Computed values

HZO (Pc), C_O–Y_Zr pair, polar orthorhombic phase, Hf and Zr in alternate (001) planes, charge -1, at a 4-fold site of O, C1 symmetry, local vibrational mode: the only one, an asymmetric Hf-C-Zr stretch; DFT-r2SCAN (remark: its lab check passed, but had no case like this); ν_harm 850 cm⁻¹; ω_harm (¹²C → ¹³C at the defect's C) 822 cm⁻¹
α-cristobalite SiO2(101) with a single-silanol density of 4.9 nm⁻², band of the bend of OH bonded to Ga and Si (one mode per cell) at the reacting site after the step Ga-O-H* + HfCl4 → Ga-O-HfCl3* + HCl (earlier: GaMe3 binds at O-H and loses Me as CH4, then H2O replaces the grafted group's Me with OH, releasing CH4 (twice)), 1.6 nm² cell; rev-vdW-DF2 (remark: such values missed their lab check in r2SCAN+rVV10; the product may have lower forms); ν̃_harm 1002 cm⁻¹